Within PET-OMat-S+D3(BJ) (machine-learned potential), orthorhombic PtRb<sub>2</sub>Se<sub>2</sub> [No. 71] is found to have a volume of 28.8 Å³ per atom.
HfSnS4 [I-4] was studied in PBEsol, where its hole mass (harmonic mean over directions) equals 0.985 m_e, its shear modulus (Hill average) equals 6.78 GPa, its Young's modulus (Hill average) equals 16.92 GPa, its elastic constant C11 equals 17.32 GPa and its elastic constant C12 equals 2.58 GPa.
L12 Ni3Ge [Pm-3m] (+0.8% uniaxial strain along [111]) was studied in PBE (remark: doubtful), where its density of states within about 0.2 eV of the Fermi level equals 0.500 states/eV per atom.
Within PW91, trigonal Mg<sub>2</sub>BaSb<sub>2</sub> [No. 164] ((0001)-plane biaxial strain: -1.6%) is found to have a calculated smallest direct gap of 1.501 eV.
PbFCl-type SrFI was studied in PBEsol, where its volume equals 26.2 Å³ per atom.
NiSi2 [Fm-3m] (-1.5% uniaxial strain along [001]) was studied in PBEsol, where its calculated band gap equals 0.00 eV.
niningerite (MgS) (applied [110]–[001] shear of +1.5%) was studied in PBEsol, where its calculated smallest direct gap equals 3.617 eV.
Within PBEsol, delafossite CoPtO<sub>2</sub> ((0001)-plane biaxial strain: +4.5%) (remark: doubtful) is found to have a density of states within about 0.2 eV of the Fermi level of 0.126 states/eV per atom, a Drude plasma energy (along c) of 0.041 eV, a resistivity times mean free path, ρλ (mean over directions) of 22.92 10⁻¹⁶ Ω m² and a resistivity times mean free path, ρλ (along c) of 266500 10⁻¹⁶ Ω m².